Computed values

compound	space group	functional	result
FeRh4CuGa2	P4/mmm, tetragonal	r2SCAN	G-modulus 91.3 GPa; elastic modulus (E) 240 GPa; Poisson's coefficient ν 0.32; ρ_calc 10.5 g/cm³; incompressibility K 217 GPa; A^U 0.49
ScHf4Zr3	Pmm2	r2SCAN	formation energy 0.02 eV per atom
Sr5Nb5O17	Pnnm	r2SCAN	B_0 118 GPa
RbLi2VS4	Ama2, orthorhombic	r²SCAN+rVV10	density of states effective mass for electrons 4.1 m_0; 300 K effective density of conduction-band states N_C 2.1e+20 per cm³; spacing of the two lowest CBs 0.00 eV; effective mass of a hole (m*_h) 1.5 m_0; density-of-states mass m_d* for holes 1.4 m_0; 300 K effective density of valence-band states N_V 4.3e+19 per cm³
La4SnSb2Te	I-4m2, tetragonal	r²SCAN+rVV10	colour parameter L* 66; redness (a*) 1; b* value 0.00; CIE 1976 a,b chroma 1
TaMn2 Laves phase	-	r2SCAN	logarithmic volume derivative of the magnetic moment 2.13; incompressibility K 118 GPa
EuMg2Cu9	P63/mmc	r2SCAN	elastic stiffness constant C11 162 GPa; elastic stiffness constant C12 72.7 GPa; elastic stiffness constant C13 69.4 GPa; elastic stiffness constant C33 181 GPa; elastic stiffness constant C44 42.0 GPa
Mn2ZrTe4	C2/m, monoclinic	r²SCAN+rVV10	volume 27.0 A^3/atom
La8RhIr4	R-3m, rhombohedral	r2SCAN	net spin magnetic moment including spin–orbit interaction 0.59 μB per formula unit
Hf6RuAs2	P-62m, hexagonal	r2SCAN	hyperbolic bandwidth 0.00 eV; average interband ε₂ between 800 and 2500 nm 36
CsKPaCl6	P-31c, trigonal	r²SCAN+rVV10	size of the spin moment per protactinium atom with spin-orbit interaction included 0.85 μB; net spin magnetic moment including spin–orbit interaction 0.93 μB per formula unit
C15H10ClNO	P-1, triclinic	r²SCAN+rVV10 shifted to the HSE06 gap	E_onset (direct absorption, α = 1/μm) 4.01 eV; calculated optical absorption onset relative to E_g 0.00 eV; E_onset (direct absorption, α = 10/μm) 4.06 eV; coefficient of direct absorption for 589 nm light 0.00 per μm; η_max of an ideal 0.5 μm thick solar cell (direct transitions only) 0.0 %